Calculated properties

Within r2SCAN+rVV10, Pnma MgB4(001) on Pnma BiCuS2(001) is found to have a work of separation of 1.56 J/m², a shortest distance across of 1.88 Å and an interface dipole of -0.768 eV.

Within r2SCAN+rVV10, TaOsS4 (2L) (remark: this method failed a lab check: work of separation) is found to have a work of separation of 0.363 J/m².

Within r2SCAN+rVV10, Pm-3m MgAu(100) with an Imm2 Cu2GeTe3(010) overlayer is found to have a work of separation of 1.08 J/m², a shortest distance across of 2.67 Å and a contact potential of 1.27 eV.

C2/m TaAs2(100) on P-3m1 CaZn2P2(0001) was studied in r2SCAN+rVV10 (remark: this method failed a lab check: work of separation), where its work of separation equals 1.07 J/m².

P4/nmm LaOF(101) on P63/mmc MoTe2(0001) was studied in r2SCAN+rVV10, where its work of separation equals 0.330 J/m², its shortest distance across equals 3.15 Å and its interface dipole equals -0.0996 eV.

P42/ncm AuBr(001) on Pnma SrCaGe(001) was studied in r2SCAN+rVV10, where its work of separation equals 1.52 J/m², its shortest distance across equals 2.55 Å and its interface dipole equals 2.86 eV.

Within r2SCAN+rVV10, I4/mmm La2O2Te(103) with a Fm-3m Pd(110) overlayer, coincidence cell 2 (remark: this method failed a lab check: work of separation) is found to have a work of separation of 1.86 J/m².

Fm-3m BaS(100) on Fd-3m C(100) was studied in r2SCAN+rVV10, where its work of separation equals 0.800 J/m² and its shortest distance across equals 1.75 Å.

P6/mmm LaCu2(0001) with a P4/nmm ZrSiS(001) overlayer was studied in r2SCAN+rVV10, where its work of separation equals 1.65 J/m², its shortest distance across equals 2.98 Å and its contact potential equals 2.10 eV.

I41/a CaWO4(001) with an Im-3m Ta(110) overlayer, coincidence cell 2 was studied in r2SCAN+rVV10 (remark: this method failed a lab check: work of separation), where its work of separation equals 1.92 J/m².

Within r2SCAN+rVV10, Pm-3m SrTiO3(100) with a P63/mcm Zr5Al3C(10-10) overlayer (remark: this method failed a lab check: work of separation) is found to have a work of separation of 2.14 J/m².

P63mc InN(10-10) with a Pm-3m ZrIr3(100) overlayer was studied in r2SCAN+rVV10 (remark: this method failed a lab check: work of separation), where its work of separation equals 2.98 J/m².

Within r2SCAN+rVV10, P-4m2 CdZnTe2(001) [zincblende (100)] with a Cmcm Pd3Te2(010) overlayer (remark: this method failed a lab check: work of separation) is found to have a work of separation of 0.821 J/m².

Within r2SCAN+rVV10, Cmcm CaPtO3(010) on P-3m1 MgCl2(0001) is found to have a work of separation of 0.340 J/m², a shortest distance across of 3.02 Å and an interface dipole of -0.143 eV.

Ia-3 Y2O3(110) with an Ia-3 Gd2O3(110) overlayer was studied in r2SCAN+rVV10, where its work of separation equals 3.05 J/m², its shortest distance across equals 2.25 Å and its interface dipole equals -0.244 eV.

CuPd(110)/Al2O3(11−20) (corundum structure) was studied in r2SCAN+rVV10 (remark: this method failed a lab check: a work of adhesion's change between two substrates), where its work of separation equals 1.23 J/m², its work of adhesion (at most twice the metal's surface energy) equals 1.23 J/m² and its contact angle equals 112 degrees.

Within r2SCAN+rVV10, P-3m1 TiTe2(0001) with a Fd-3m LaNi2(111) overlayer is found to have a work of separation of 1.59 J/m², a shortest distance across of 2.44 Å and a contact potential of -1.63 eV.

P63/mmc Sr(10-10) with a P4/mmm MnPt(110) overlayer was studied in r2SCAN+rVV10, where its work of separation equals 2.23 J/m², its shortest distance across equals 3.04 Å and its contact potential equals 1.85 eV.

Within r2SCAN+rVV10, F-43m InP(110) with a Pnma BaI2(101) overlayer is found to have a work of separation of 0.413 J/m², a shortest distance across of 2.97 Å and an interface dipole of -0.559 eV.

Fm-3m MgS(100) with a Fd-3m MgRh2O4(100) overlayer was studied in r2SCAN+rVV10, where its work of separation equals 1.61 J/m², its shortest distance across equals 1.92 Å and its interface dipole equals 0.995 eV.

Fm-3m ThO2(111) with a R-3m Sb2Te3(0001) overlayer was studied in r2SCAN+rVV10, where its work of separation equals 0.328 J/m², its shortest distance across equals 3.08 Å and its interface dipole equals 0.101 eV.

P63/mmc Be(0001) on P4/nmm SnO(001) was studied in r2SCAN+rVV10 (remark: this method failed a lab check: work of separation), where its work of separation equals 0.628 J/m².

Within r2SCAN+rVV10, R-3m RbTmS2(10-11) with a P63/mmc BaAgSb(10-12) overlayer is found to have a work of separation of 0.449 J/m², a shortest distance across of 2.56 Å and an interface dipole of 1.60 eV.

Within r2SCAN+rVV10, P4/mmm MnIr(110) on Pnma Sb2S3(100) (remark: this method failed a lab check: work of separation) is found to have a work of separation of 2.44 J/m².